Simulation summary

DFT (LDA) run on Na3Ca3AlP4 [P63mc], neutral calcium vacancy defect, supercell size: 44 atoms, reference: pure elements (remark: doubtful: it includes the strain energy of another functional's geometry) finished: formation energy E_f = 4.4 eV